Calculated properties

formula, space group, theory, remark, formation energy [eV/atom]
orthorhombic Cu2Rh, "Cmcm, #63", r²SCAN+rVV10, doubtful: it includes the strain energy of another functional's geometry, 0.1
tetragonal Bi4Sc5Te, "I4/mmm, #139", SevenNet-0 (machine-learned potential), -, -0.8
trigonal O6PPdSr, "P312, #149", r²SCAN+rVV10, -, -1.8
trigonal O6SrTeZr, "P312, #149", r²SCAN, -, -2.6
tetragonal AgFeGa2Rh4, "P4/mmm, #123", r²SCAN, -, -0.4
MgGeS2, P4/mmm, HSE06, doubtful: it includes the strain energy of another functional's geometry, -0.8
Ru3CuAl4, Cmmm, SCAN, doubtful: it includes the strain energy of another functional's geometry, -0.8
monoclinic CLaMn2Si2Y, "Cm, #8", PBEsol, -, -0.6
triclinic ordered Sn0.125Ge0.125Si0.75, "P1, #1", PBEsol, -, 0.1
Ag2LiSbSe4, I-42m, WC, doubtful: it includes the strain energy of another functional's geometry, -0.3
CaFe7O12, Im-3, WC, not the ground state, -1.5
orthorhombic Au2CdGeTe4, "Amm2, #38", HSE06, doubtful: it includes the strain energy of another functional's geometry, -0.1
tetragonal ordered Ta0.5Nb0.5Zn3, "P4/mmm, #123", PBEsol, -, -0.1
monoclinic GeSe3Y4, "P2/c, #13", PBEsol, -, -1.7
cubic Hg3La3Sb4, "I-43d, #220", PBEsol, -, -0.7
tetragonal AgBiSe4Si, "I-4, #82", HSE06, -, -0.3
RbNbCl6, C2/m, PET-OMat-S (machine-learned potential), -, -1.7
rhombohedral Ag3NbSeTe3, "R3m, #160", MACE-MPA-0+D3(BJ) (machine-learned potential), -, -0.2
C6H4S4, P21/c, LDA, doubtful: it includes the strain energy of another functional's geometry, 0.2
tetragonal NaS2Tl3, "P-4m2, #115", PBEsol, -, -0.4
trigonal Cu2Ni3Ru, "P3m1, #156", GAM, doubtful: it includes the strain energy of another functional's geometry, 0.1
hexagonal AlCu2Ti, "P63/mmc, #194", LAK, doubtful: it includes the strain energy of another functional's geometry, -0.2
monoclinic AlIn4N3P2, "Cm, #8", r²SCAN, -, -0.3
rhombohedral Mg2N2Ni3Y3, "R-3m, #166", PET-OMat-S (machine-learned potential), -, -0.4